Calculated properties

We ran PBEsol on ZnCd$_4$SeS$_4$ (space group Cm) (uniaxially strained by +2.4% along [010]) and found that its longest Se–X distance (X = first-shell neighbor) is 2.617 Å and its average lateral strain is -0.841 %.